Crystal & Symmetry & Method & Remark & Result \\
\hline
Sr2CaF6 & Immm & r²SCAN+U, scaled to measurement & - & energy of Mn²⁺'s emission from r2SCAN+U 2.36 eV \\
OsIrAl2 & Fm-3m & r²SCAN & - & formation energy -0.79 eV/atom \\
NbSi31 & Cm & r²SCAN & the magnetic order is undecided & largest atomic moment 0.54 μB; magnetisation 0.02 T; lead of parallel spins over the best other order -2 meV per magnetic atom \\
LiGe3SbTe5 & R3m & r²SCAN & - & volume 28.1 Å³/atom \\